compound; case; functional; ⁶⁹Ga nuclear quadrupole coupling eQV_zz/h [MHz]; EFG asymmetry parameter η; site spin magnetisation (Voronoi-cell integration) [electrons]; atomic s spin population ρs (PAW sphere) [electrons]; Np↑ − Np↓ in the atom's PAW sphere [electrons]; Nd↑ − Nd↓ in the atom's PAW sphere [electrons]
alpha-GaN; aluminum-on-gallium substitution paired with a manganese-on-gallium substitution (AlGa–MnGa), charge 0, spin 2, about Cs symmetry, nucleus: Ga with 4 N at 1.94 to 1.98 Å, 3.16 Å from the atom with the most spin; HSE06; 7.55; 0.66; 0.003; 0.002; 0.002; -0.001